* cubic In$_2$O$_3$, ($\mathrm{W_{In}}$ + $\mathrm{O_{i}}$) complex, charge +1, on the In site with 6 O at 2.13 to 2.23 Å, atom: O with 1 W at 1.93 Å and 3 In at 2.27 to 2.40 Å, 1.9 Å from the defect: DFT (r2SCAN) QTAIM atomic charge of O in the ground state -1.22 e, change in O Bader charge relative to the perfect crystal 0.07 e
* MgO (Fm-3m), Sb on Mg's site, with the pure elements as reservoirs: rev-vdW-DF2 with HSE06 band edges (remark: not checked against measurements) ΔH$_f$ (E$_F$ = E$_{VBM}$ + E$_g$/2) 6.58 eV, equilibrium charge state for a mid-gap Fermi level 1 e
* bare Ir(111), Cl atom (bonded to 3 Ir of the surface; one of 2 alike) of reacted PCl3 (split into ClP (on Ir) and 2 × Cl (on Ir)), coverage 0.98 per nm²: r2SCAN ΔSCF on r2SCAN+rVV10 geometries (remark: not checked against measurements; other products may be lower) Cl 2p3/2 XPS chemical shift referenced to Cl bonded to P in the free PCl$_3$ molecule after addition of the adsorbate-free surface's work function -2.21 eV, initial-state term of ΔE$_B$(Cl 2p3/2) relative to Cl attached to P in PCl$_3$ gas, after adding the work function Φ of the adsorbate-free surface 1.17 eV, final-state contribution to the Cl 2p3/2 core-level shift relative to Cl bonded to P in gas-phase PCl$_3$, with the work function of the adsorbate-free surface added -3.38 eV
* dicobalt hexacarbonyl tert-butylacetylene adsorbed on bare cubic TaN(100), distorted, coverage 0.65 per nm², intact: r2SCAN+rVV10 (remark: a lower magnetic state wasn't used; partly dissociated, with a bond stretched by over 18%; the thin slab distorts; the surface is metastable, as it has a lower form) surface deformation energy 3.87 eV, adsorbate distortion energy 4.34 eV, ΔE$_{int}$ of the deformed adsorbate and slab -13.55 eV, non-local van der Waals contribution to the adsorption energy -1.14 eV
* Si(111) surface with Cl termination, reaction H(g) + Cl* → HCl(g) (abstraction by a radical) at a surface Si atom, 1.15 nm² cell: rev-vdW-DF2//r2SCAN+rVV10 (remark: r2SCAN+rVV10 missed its lab check on barriers) transition-state energy relative to the adsorbed state 0.13 eV, apparent activation energy (TS relative to the separated reactants) 0.07 eV, reverse activation energy from the adsorbed products 0.84 eV, overall activation energy, largest rise from any state to a later one, with desorption included 0.26 eV
* EtCp* → cyclo[C(CHCH$_3$)CHCHCHCH]* + H* on Mo(110): rev-vdW-DF2 length of the breaking C-H bond in the transition state 1.47 angstrom, magnitude of the TS imaginary frequency with the slab atoms held fixed 812 cm-1, net atomic Bader charges summed over the adsorbate in the transition state -1.06 e, ZPVE correction to the forward barrier height -0.15 eV
* tetragonal PbTiO$_3$, $\mathrm{Y_{Ti}}$: DD-RSH-CAM (remark: not converged with the cell's size; this method missed its lab check on levels) zero-phonon transition energy for electron capture by the q = 0 defect 3.43 eV, Franck–Condon relaxation energy on electron trapping by the 0 charge state 0.95 eV, ⟨ħω⟩ (e⁻ capture, initial q = 0) 50 meV, lower bound to the Huang-Rhys S factor for electron capture at a centre in charge state 0 19.2, configuration-coordinate crossing-point barrier for electron capture by the 0 charge state 1.62 eV, peak emission energy E$_{em}$ for electron capture at charge 0 (if radiative) 2.48 eV
* an isolated pair of neutral He and Mn atoms, lowest electronic state found, positive if the Mn end is positive: scalar-relativistic r2SCAN dipole moment with the atoms 0.6 Å apart 1.98 D, dipole moment with the atoms 0.7 Å apart 1.81 D, dipole moment with the atoms 0.8 Å apart 1.87 D, dipole moment with the atoms 0.9 Å apart 1.37 D, dipole moment with the atoms 1 Å apart 0.76 D, dipole moment with the atoms 1.1 Å apart 0.04 D
* C dangling bond back-bonded to three Si atoms near the interface of SiO$_2$ on the polar (0001) and (000-1) faces of 4H-SiC, 0.8 Å into the 4H-SiC from interface 2, the C face, (000-1), of 4H-SiC against SiO2, total charge 0, reaction: C• + H2O → C-OH + H: LC-ωPBE (remark: one path at one site in one model; not checked against measurements) IS energy referenced to the separated reactants, neutral dangling bond and gas-phase H$_2$O 0.53 eV, energy of the transition state with respect to the neutral dangling bond plus free H$_2$O 3.18 eV, FS energy referenced to the separated reactants, neutral dangling bond and gas-phase H$_2$O 2.07 eV
* monoclinic HfO$_2$, ($\mathrm{La_{Hf}}$ + $\mathrm{V_{O}}$) complex, on the O site with 3 Hf neighbours at a mean 2.08 Å, net spin 1 μB at charge 0 and 0 μB at charge -1: DFT (r2SCAN) (remark: such energies were too low in their lab check) vertical absorption energy for exciting an electron from the defect at charge -1 to the conduction band 1.60 eV
* (0001) face of beta-Si$_3$N$_4$ carrying 6.0 NH$_2$ and 6.0 NH groups per square nanometer, etch step (*N)HfF3 + H2O(g) → *NH + HfF3(OH)(g) (H2O breaking the last Hf-N back bond; once the site has reacted with 2 HF; Hf in place of the reacting Si atom; the site also has a dative bond to *NH2), 1.50 nm² cell: transition-state theory on RPBE//r2SCAN+rVV10 (remark: r2SCAN+rVV10 missed its lab check on barriers; the products lie above the transition state) log10 of the reaction rate per free site in s⁻¹ from the gas phase at 1 Torr and 25 °C -11.2, log10 of the reaction rate per free site in s⁻¹ from the gas phase at 1 Torr and 250 °C -5.9, log10 of the reaction rate per free site in s⁻¹ from the gas phase at 1 Torr and 600 °C -3.0
* gaseous Fe(CO)4, name: tetracarbonyliron: ωB97M-V//ωB97X-D3(BJ) (remark: a ground state's spin is unsure) ground-state 2S + 1 value 3
* gaseous BMe3, name: trimethylborane: ωB97M-V//ωB97X-D3(BJ) vertical ionisation energy (VIE) 10.82 eV, adiabatic IE 9.79 eV
* amorphous InGaO_x (In/Ga = 3/1), O atom (bonded to 2 In and 1 Ga; 3.11 Å from the defect) at an O vacancy holding one H (charge -1; as H on metal; the missing O was bonded to 4 In; nearest metals Ga at 1.6 Å, In at 2.2 Å, In at 2.3 Å, In at 2.6 Å and In at 3.7 Å): DFT (r2SCAN) (remark: such values missed their lab check; a learned potential made the glass; it may ionize in a larger cell; metals trap two of the electrons, and in HSE06 such forms are almost never as stable as charge +1) electric quadrupole coupling constant C_Q of the O-17 nucleus 5.28 MHz, EFG tensor asymmetry 0.31
* amorphous SiO$_2$ surface with OH at an areal density of 4.1 nm⁻², O atom (in a molecule with no bond to the surface; bonded to C; accepting 2 H bonds from O) of intact adsorbed acetone, coverage 0.69 per nm²: HSE06 ΔSCF on r2SCAN+rVV10 geometries (remark: not checked against measurements; one small patch, and a learned potential made the glass; the surface is metastable, as it has a lower form; at best metastable, as a reacted form is lower) core-level O 1s binding-energy shift (relative to O bonded to C in gaseous acetone) 0.74 eV
* gaseous TiCl4(SMe2)⁻, doublet, anion of: tetrachloro(dimethyl sulfide)titanium: ωB97X-D3(BJ) length of the shortest bond between central Ti and ligand Cl 2.311 angstrom, largest Ti–Cl separation between centre and ligand 2.317 angstrom, Ti-S internuclear distance 2.672 angstrom, smallest ∠(Cl–Ti–Cl) 96 °, max. bond angle Cl-Ti-Cl 126 °, min ∠Cl-Ti-S 79 °
* bare Ru(0001) surface, reaction SiH3(NiPr2) → SiH3* + NiPr2* (SiH3(NiPr2) = (diisopropylamino)silane) at a full inhibitor layer of butanethiol (bound by BuSH → C4H9S* + ½ H2; 5.7 per nm²), less one molecule per cell,, 1.57 nm² cell, gas at 10 Pa: transition-state theory on rev-vdW-DF2//r2SCAN+rVV10 (remark: not checked against measurements; from a constrained structure, not a true saddle; the inhibitors move aside, over an unknown barrier; with estimated vibrations) base-10 logarithm of the unimolecular rate constant from the adsorbed state in s⁻¹ at 250 °C -13.5
* *CH$_3$N(CH)CH$_3$ → *CH$_3$N(C)CH$_3$ + *H on the Al/Co-terminated CoAl(110) facet: r2SCAN+rVV10//rev-vdW-DF2 (remark: not checked against measurements; the slab's lower magnetic state isn't used) reaction energy for separately adsorbed reactants and products -1.36 eV
* gas-phase dissociation Ir(EtCp)(CO)2⁻ → Ir(EtCp)(CO)⁻ + CO: ωB97M-V//ωB97X-D3(BJ) (remark: not checked against measurements) D(0 K) 1.33 eV
* (2×1)-reconstructed Si$_{0.5}$Ge$_{0.5}$(100) with each dimer atom capped by a single H, surface Si atom (bonded to Si and 2 Ge, and to Ru of the adsorbate; 0.2 Å above the adsorbate-free surface's top heavy atom) beside reacted (benzene)(1,3-cyclohexadiene)ruthenium (turned into C12H15Ru (with H from the slab, on Si)), coverage 0.82 per nm²: r2SCAN ΔSCF on r2SCAN+rVV10 geometries (remark: its lab check passed, but had no case like this; one random arrangement of the alloy; other products may be lower) Si 2p3/2 binding energy (referenced to the vacuum level of the adsorbate-free surface, calibrated to one measured line) 104.10 eV, ΔE$_B$(Si 2p3/2) relative to the substrate line 0.15 eV, Si 2p3/2 CLS in the initial-state approximation, relative to the substrate peak 0.11 eV, final-state component of the Si 2p3/2 CLS (referenced to the substrate line) 0.04 eV
* single aluminum atom adsorbed on the Ca-terminated (100) facet of Al$_2$Ca in the C15 phase, ideal cut, lowest-energy termination: DFT (r2SCAN) (remark: not checked against measurements; uses lower magnetic states in which it wasn't relaxed; this ideal face wouldn't be stable in equilibrium) Vineyard attempt frequency (along the faster of two perpendicular surface axes) 22 THz, magnitude of the saddle's imaginary frequency (along the faster of two perpendicular surface axes) 4.0 THz
* zinc blende ZnSe (F$\bar{4}$3m), $\mathrm{Ru_{Zn}}$: hybrid DFT (HSE06) photoluminescence linewidth at room temperature for recombination of a conduction-band electron with the defect in charge state +1 0.33 eV
* hydrogenated amorphous silicon-carbon alloy (a-SiC:H) with 42 at.% H (model composition Si$_{40}$C$_{44}$H$_{60}$), one NO molecule, at one cell's bottleneck, centred 1.54 Å from the nearest atom of the undisturbed glass, closest contact O to H 1.98 Å, at the transition state: r2SCAN+rVV10 (remark: the glass is a bond-switching model; the search can miss sites where the gas takes an electron or reacts; for the intact gas, which may also react with the glass) total Bader charge of the molecule -0.20 e, spin moment on the molecule normalized to the free-molecule value 0.91, intramolecular bond distance 1.173 angstrom, largest atomic displacement u$_{max}$ (glass atoms only) 0.62 angstrom, strain energy of the glass network 0.65 eV
* *CH$_3$NH$_2$ → *CH$_3$NH + *H on the Co/Si-terminated CoSi(100) facet: RPBE//rev-vdW-DF2 (remark: not checked against measurements) reaction energy for separately adsorbed reactants and products 0.19 eV